DFT results

Calculations on the (010) surface of MgCdZn2S4 (Cm) (3.9 Å film) with r2SCAN yield a surface energy of 0.42 J/m². With LDA, we obtain for the (0001) face of VGe₂ (#180) (d_slab = 10.9 Å) (remark: doubtful: it includes the strain energy of another functional's geometry) a surface energy of 1.90 J/m². With vdW-DF-C09, we obtain for the (100) face of WRuN (#129) (d_slab = 7.1 Å) (remark: doubtful: it includes the strain energy of another functional's geometry) a surface energy of 3.42 J/m². Calculations on the (010) surface of WGeSi (Cmcm) (16.1 Å film) with PBE yield a surface energy of 1.84 J/m². With PBE, we obtain for the (110) face of ZrSiO₄ (#141) (d_slab = 4.7 Å) (remark: doubtful: it includes the strain energy of another functional's geometry) a surface energy of 1.09 J/m². With PBEsol, we obtain for the (10-10) face of Cd₃SSe₂ (#164) (d_slab = 13.6 Å) a surface energy of 0.56 J/m². With PBEsol, we obtain for the (111) face of Co (#225) (d_slab = 12.0 Å) a surface energy of 2.46 J/m². When Co (Fm-3m) is measured, the mean surface energy is 2.282 J/m² (high temperature, near melting point). With PBE+D3(BJ), we obtain for the (0001) face of α-quartz SiO₂ (d_slab = 12.7 Å) (remark: doubtful: it includes the strain energy of another functional's geometry) a surface energy of 2.33 J/m². In experiments on SiO2 (quartz, P3121), the mean surface energy is 0.78 J/m² (powder).